Rh1 V4 in C2/m, (001)-oriented surface, 10.5 Å slab
functional: PET-MAD-S 1.6 (machine-learned potential)
surface formation energy: 2.82 J/m2

Ge2 Pd1 Y2 in P4/mbm, (100)-oriented surface, 10.1 Å slab
functional: PBEsol
surface formation energy: 1.39 J/m2

Fe1 I1 O6 Sr1 in P312, (11-20)-oriented surface, 7.8 Å slab
functional: HISS
remark: not the ground state; doubtful: it includes the strain energy of another functional's geometry
surface formation energy: 1.78 J/m2

As2 Ni8 Sn1 in P-1, (001)-oriented surface, 12.0 Å slab
functional: PET-OMat-S (machine-learned potential)
surface formation energy: 1.39 J/m2

C1 Sn1 Y2 in P63/mmc, (11-20)-oriented surface, 5.4 Å slab
functional: HSE06
remark: doubtful: it includes the strain energy of another functional's geometry
surface formation energy: 1.28 J/m2

Au6 Cu1 In2 in P42/mnm, (001)-oriented surface, 8.0 Å slab
functional: optB88-vdW
remark: doubtful: it includes the strain energy of another functional's geometry
surface formation energy: 1.05 J/m2

InAl3As4 in P3m1, (11-20) surface, 6.1 Å film
functional: PET-OMat-S (machine-learned potential)
surface formation energy: 0.57 J/m2

LaScNiP2 in P63mc, (10-10) surface, 13.8 Å film
functional: HSE06
remark: doubtful: it includes the strain energy of another functional's geometry
surface formation energy: 1.93 J/m2

Ge2 In3 Mg3 Ni1 in P-62m, (10-10)-oriented surface, 6.3 Å slab
functional: PBEsol
surface formation energy: 0.74 J/m2

Nb4Mo3Cr in P4/mmm, (110) surface, 9.0 Å film
functional: HSE06
remark: doubtful: it includes the strain energy of another functional's geometry
surface formation energy: 2.80 J/m2

Ag1 Al1 La1 Y1 in F-43m, (110)-oriented surface, 7.8 Å slab
functional: r²SCAN
remark: doubtful: the cell's symmetry or starting geometry may have kept it from a lower structure
surface formation energy: 0.96 J/m2

P3 Pd4 Sr2 in I-4m2, (100)-oriented surface, 4.2 Å slab
functional: HSE06
remark: doubtful: it includes the strain energy of another functional's geometry
surface formation energy: 1.12 J/m2

F6 K2 Na1 Rh1 in Fm-3m, (110)-oriented surface, 5.9 Å slab
functional: r²SCAN
surface formation energy: 0.50 J/m2

Pd1 Sr2 in I4/mcm, (100)-oriented surface, 11.1 Å slab
functional: r²SCAN
surface formation energy: 0.33 J/m2

Fe1 Ga1 Rh1 Ru1 in F-43m, (110)-oriented surface, 8.4 Å slab
functional: WC
remark: doubtful: it includes the strain energy of another functional's geometry
surface formation energy: 2.40 J/m2

Br6 Cs1 Pb1 Tl1 in P312, (11-20)-oriented surface, 7.5 Å slab
functional: r²SCAN
surface formation energy: 0.06 J/m2